{"formula": "Ba₂NbO₆Sc", "sg": "Pmm2, No. 25", "case": "under biaxial strain of +1.2% in the (010) plane", "xc": "DFT-PBE", "remark": "doubtful", "hole effective mass m_h* harmonically averaged over directions [m0]": 1.663}